DFT results

| compound | symmetry | system | method | remark | result |
|---|---|---|---|---|---|
| monoclinic HfO2 | P21/c | Sc on Hf's site next to interstitial Cu, net spin 0 μB at charge 0 and 1 μB at charge -1, in a metastable form at charge 0 | HSE | one charge is never the lowest (negative U); the host also self-traps holes; such values missed their lab check | PL FWHM (0 K, hole capture, initial charge -1) 0.54 eV |
| O-site N near the a-HfO₂/a-In₃GaZn₂O₈ interface | - | in the amorphous In₃GaZn₂O₈, 6.4 Å away from interface 1 | TASK | one site in one model; a metastable level in HSE06; the glass itself may hold the carrier; includes a wider rearrangement of the stack; its depth differs with its charge; the same calculation in HSE06 missed its lab check | defect level (+4/+3) above E_V of a-In₃GaZn₂O₈ 0.07 eV |
| Zr atom dissolved interstitially in amorphous Ti₃₅Al₁₅N₅₀ | - | inserted into the largest voids, then relaxed, average over sites | r²SCAN | this method missed its lab check; a learned potential made the glass; an estimate, as the glass settled further at some sites; the glass settled further at some sites; single hops understate the barrier to diffusion | insertion energy at the transition state of the easiest hop, with respect to bulk Zr 0.81 eV |
| an O vacancy with added H near the interface of monoclinic HfO2(001) on amorphous SiO2 | - | 2.5 Å into the monoclinic HfO2 from interface 1 | HSE | one site in one model; the passivant doesn't stay bonded at the defect; its depth differs with its charge | net magnetic moment (spin only) in charge state +3 0.00 Bohr magnetons; shortest bond length of the H atom, to O, charge state +3 0.978 angstrom; IAO partial charge on H (charge state +3) 0.40 e |
| undercoordinated C atom with three Si neighbours near the interface of 4H-SiC/SiO₂ on the polar faces of the 4H-SiC | - | 0.8 Å into the 4H-SiC from interface 2, the C face, (000-1), of 4H-SiC against SiO2, total charge -1, reaction: C-H → bare C + H in a nearby bond | HSE06 + transition-state theory with a kT/h prefactor | one path at one site in one model; the bonds that change differ from those named; this method missed its lab check | log10 of the forward rate constant (s⁻¹) from the ZPE-corrected barrier at 125 °C -22.4; log10 of the forward rate constant (s⁻¹) from the ZPE-corrected barrier at 400 °C -7.7; log10 of the ZPE-corrected reverse rate constant in s⁻¹ at 125 °C -13.2; log10 of the ZPE-corrected reverse rate constant in s⁻¹ at 400 °C -2.3 |
| substitutional Rh at the Ir site 3.5 Å below the Si-terminated IrSi(011) surface | - | unit cell with b < a < c | rev-vdW-DF2 | this method missed its lab check on pure metals | substitutional energy of Rh at the Ir site (μ_Rh and μ_Ir from the pure solids) -0.36 eV |
| amorphous indium zinc oxide with an atomic In:Zn ratio of 5:1 | - | O atom (bonded to 3 In and 1 Zn; 3.47 Å from the defect) at an O vacancy (charge 0; the missing O was bonded to 2 In and 1 Zn; nearest metals Zn at 1.7 Å, In at 2.1 Å, In at 2.5 Å, Zn at 2.7 Å and In at 3.0 Å) | r²SCAN | such values missed their lab check; a learned potential made the glass; it may ionize in a larger cell | ¹⁷O QCC (C_Q) 3.22 MHz; asymmetry η_Q of the quadrupole coupling tensor 0.79 |
| the intermediate in the aqueous cleavage of the In-N bond of In(OH)2(H2O)-NHIn(OH)2(H2O) (a cluster model of InN) by H3PO4 | - | 3 further explicit waters, etchant at 1 mol/L, a path on which the metal first binds the new group; at this point: with the bond whole and a new group other than water on the metal | ωB97M-V/SMD//B3LYP-D4 | - | bond order (Wiberg) of the In–N linkage to the departing fragment 0.45; IAO charge on the central In atom 1.55 e; IAO charge q(N) of the leaving atom -1.00 e |
| amorphous gallium zinc oxide with an atomic Ga:Zn ratio of 2:1 | - | O atom (bonded to 1 Ga and 2 Zn; 3.51 Å from the defect) at interstitial H (charge -1; as a hydroxyl; nearest metals Ga at 2.4 Å, Zn at 2.5 Å, Zn at 3.1 Å, Ga at 3.1 Å and Zn at 3.2 Å) | r²SCAN | such values missed their lab check; a learned potential made the glass; it may ionize in a larger cell; metals trap two of the electrons | ¹⁷O QCC (C_Q) -4.58 MHz; asymmetry η_Q of the quadrupole coupling tensor 0.55 |
| β-Ga₂O₃ | - | defect pair of magnesium incorporated on the gallium sublattice and tin incorporated on the gallium sublattice, charge state +1, total spin 1/2, Ga sites with CN = 6 (avg. Ga–O 2.00 Å) and CN = 6 (avg. 2.00 Å), point group ≈ C1 | DD-PBE0 on HSE06 geometries | - | total spin population on the Ga atoms -0.01 electrons; total spin population on the Mg atoms 0.00 electrons; total spin population on the O atoms 1.02 electrons; total spin population on the Sn atoms 0.00 electrons |
| wurtzite AlN | - | arsenic incorporated on the aluminum sublattice, defect charge -1, spin moment 1 μ_B, 1×10²⁰ defects per cm³, phonon-electron scattering not included | HSE06 (partly with r2SCAN force constants) + T-matrix and Boltzmann transport | the same calculation in r2SCAN missed its lab check on dopants that give free carriers; leaves out scattering by the defect's spin or reorientation; from a small supercell, whose images affect the defect strongly | avg. phonon-defect scattering rate (ΔM only, f = 2 THz) 0.44 ns⁻¹; avg. phonon-defect scattering rate (ΔM only, f = 3 THz) 3.0 ns⁻¹; avg. phonon-defect scattering rate (ΔM only, f = 4 THz) 15 ns⁻¹; avg. phonon-defect scattering rate (ΔM only, f = 6 THz) 170 ns⁻¹; avg. phonon-defect scattering rate (ΔM only, f = 8 THz) 60 ns⁻¹; avg. phonon-defect scattering rate (ΔM only, f = 12 THz) 56 ns⁻¹ |
| wurtzite ZnO | P63mc | Ru on Zn's site, net spin 1 μB at charge +3 and 0 μB at charge +2 | DD-r2SCAN | such barriers missed their lab check, and real ones can be far lower | Marcus activation energy for electron capture by the defect in charge state +3 1.06 eV; hole capture barrier E_b (classical, CCD, initial charge state q = +2) 0.01 eV; hole capture barrier from Marcus theory (initial charge state +2) 0.02 eV |
| monoclinic ZnGaInO₄ | No. 10 | technetium incorporated on the gallium sublattice, Ga and Zn ordered in rows, charge +1, spin 3/2, about Cs symmetry, nucleus: O with 1 Ga at 1.87 Å, 1 Tc at 1.96 Å and 1 Zn at 2.05 Å, 1.96 Å from the atom with the most spin, mean of 2 alike | PBEsol on HSE06 geometries | - | a_iso(¹⁷O) -16.3 MHz; ¹⁷O dipolar hyperfine coupling T (A∥ = a_iso + 2T) 3.84 MHz; oxygen-17 quadrupole coupling constant (QCC) 4.78 MHz; spin-up minus spin-down electron count in the atom's Voronoi cell 0.146 electrons |
| amorphous gallium zinc oxide with an atomic Ga:Zn ratio of 1:1 | - | O atom (neighbours Ga at 1.90 Å (which has 4 O), Ga at 1.96 Å (4 O), Zn at 1.99 Å (3 O), Zn at 2.19 Å (4 O); 2.9 Å from the defect) at an O vacancy with one H 2.5 Å away (charge 0; as H on metal; the missing O was bonded to 1 Ga and 2 Zn; the metals nearest to the vacant site are Ga at 1.6 Å, Zn at 1.7 Å, Zn at 2.3 Å, Ga at 3.2 Å and Ga at 3.4 Å) | r²SCAN | a learned potential made the glass; this form is never the stable one in HSE06 | atomic s spin population ρ_s in the PAW sphere 0.004 electrons; atomic p spin population (PAW sphere) 0.043 electrons |
| amorphous indium gallium oxide with an atomic In:Ga ratio of 2:1 | - | O atom (bonded to 3 In at 2.03 to 2.09 Å), quenched structure 5, no defects | LAK on r2SCAN geometries | such values missed their lab check; a learned potential made the glass | ¹⁷O QCC (C_Q) 5.14 MHz |
| a free-standing (011) film of 8 cation layers cut from polar orthorhombic (Pca21) Hf0.5Zr0.5O2 | - | polar axis c, Hf and Zr in alternate planes, at -1.5% biaxial strain, bare | r2SCAN+rVV10 | not checked against measurements | in-plane stress along the 5.17 Å cell edge in the bulk crystal at the same strain (tensile positive) -6.62 GPa; σ_22 for bulk material strained to match the film (axis 2 in-plane and perpendicular to the 5.17 Å cell edge, tension positive) -5.50 GPa; unsigned in-plane shear stress of the strain-matched bulk in the direction of the 5.17 Å cell edge 0.04 GPa |